DFT results

compound & symmetry & system & method & remark & result \\
\hline
ordered In$_{0.75}$Al$_{0.25}$As & #215 & Er on the In site, atomically ordered alloy & HSE06 & - & only stable charge 0.00 e \\
ordered Hf$_{0.5}$Zr$_{0.5}$O$_{2}$ & Pc, No. 7 & ($\mathrm{Al_{Zr}}$–$\mathrm{N_{O}}$) defect complex, polar orthorhombic phase, Hf and Zr in alternate (001) planes, charge -1, spin 1/2, on the O site with 1 Hf and 2 Zr at a mean 2.11 Å, about C1 symmetry, nucleus: O with 2 Hf at 2.12 to 2.27 Å and 2 Zr at 2.14 to 2.28 Å, 2.91 Å from the atom with the most spin & PBEsol on HSE06 geometries & - & isotropic ¹⁷O hyperfine coupling a -5.54 MHz; axial ¹⁷O hyperfine coupling b (A∥ = a + 2b) -3.41 MHz; quadrupole coupling eQVzz/h of ¹⁷O -0.93 MHz; net spin on the atom (in its Voronoi cell) 0.023 electrons \\
zinc-blende GaAs & F-43m & Ga on As's site next to N on As's site, charge -1, Cs symmetry, local vibrational mode: the 3rd highest of 3 & r²SCAN & a nearby empty level may soften the modes too much; the cell may be too small & harmonic wavenumber 439 cm-1; harmonic wavenumber (64-site cell, one k-point) 433 cm-1; harmonic wavenumber (¹⁵N in place of ¹⁴N at the defect's N) 425 cm-1 \\
CH3Br adsorbed on Mo/Si-terminated tetragonal MoSi2(110) & - & - & r²SCAN+rVV10//rev-vdW-DF2 & the same calculation in rev-vdW-DF2 missed its lab check on binding energies & harmonic free energy of adsorption at 10 Pa (200 °C) 0.25 eV; harmonic free energy of adsorption at 10 Pa (300 °C) 0.47 eV; harmonic free energy of adsorption at 10 Pa (400 °C) 0.68 eV \\